C12H15ClO3 in P2_1, #4
functional: hybrid DFT (HSE06)
calculated band-gap energy: 5.37 eV

Sc3FeGe3 in C2/m, #12
functional: DFT (r2SCAN)
calculated band-gap energy: 0.00 eV

Mn2(AsO4)(OH) in Pnnm
functional: r2SCAN+U
calculated band-gap energy: 2.13 eV

Sr2NCl (strontium nitride chloride) in R-3m, #166
functional: hybrid DFT (HSE06)
calculated band-gap energy: 2.92 eV

K3Ac3US8 in R-3m
functional: hybrid DFT (HSE06)
calculated band-gap energy: 2.88 eV

TmScO2Se in P2_1/m, #11
functional: hybrid DFT (HSE06)
remark: 4f levels left out
calculated band-gap energy: 3.32 eV

Cs2MnBr2Cl4 in I4/mmm, #139
functional: r2SCAN+U+rVV10
calculated band-gap energy: 0.88 eV

Cs2NaPmCl6 in Fm-3m, #225
functional: hybrid DFT (HSE06)
remark: 4f levels left out
calculated band-gap energy: 6.35 eV

C13H19N5O3 in P-1, #2
functional: hybrid DFT (HSE06)
calculated band-gap energy: 4.71 eV

Na2Y2NpS6 in C2/m, #12
functional: hybrid DFT (HSE06)
calculated band-gap energy: 2.97 eV

V6CrAl2 in P-3m1, #164
functional: DFT (r2SCAN)
calculated band-gap energy: 0.00 eV

YZn11Ga in C2/m, #12
functional: DFT (r2SCAN)
calculated band-gap energy: 0.00 eV